Computed values

r2SCAN with hybrid band edges predicts that a GaN channel with an amorphous Sc0.6Zr0.4O1.46N0.16 dielectric (remark: a learned potential made the glass; this method failed a lab check: barrier for electrons) has a conduction band offset (Sc0.6Zr0.4O1.46N0.16 minus GaN) of 1.455 eV. r2SCAN+rVV10 gives Fm-3m PtSn2(110) on top of R-3c PrAlO3(10-14) (remark: this method failed a lab check: work of separation) a work of separation of 0.75 J m-2. r2SCAN+rVV10 with HSE06 band edges gives a Fd-3m YPt2(100) contact to P42/nmc HfO2(100) (remark: this method failed a lab check: a barrier's change between two metals on one substrate) an n-type Schottky barrier of 2.25 eV and a p-type Schottky barrier of 4.06 eV. r2SCAN+rVV10 with dielectric-dependent hybrid r2SCAN band edges gives F-43m CuCl(110) on F-43m ZnS(110) (remark: not checked against measurements) a valence-band offset (CuCl minus ZnS) of 0.81 eV and a conduction-band offset (CuCl minus ZnS) of -0.11 eV. r²SCAN gives Zr2Rh on InAlP2(110) an interface energy of -0.16 J m-2. HSE predicts that I-42d ZnSnSb2(100) on F-43m InSb(100), fit 2 (remark: not checked against measurements) has a valence-band offset (ZnSnSb2 minus InSb) of 0.10 eV and a conduction-band offset (ZnSnSb2 minus InSb) of 0.37 eV. HSE06 with r2SCAN's spin-orbit shift predicts that Mo0.75W0.25Te2 on ZrSeS (remark: unreliable, as it has next to no gap) has a theoretical energy gap of ZrSeS of 1.376 eV and a theoretical energy gap of Mo0.75W0.25Te2 of 1.328 eV. r2SCAN+rVV10 predicts that W(110)/wurtzite-structured BeO(10−10) has an interfacial separation of 2.26 Å.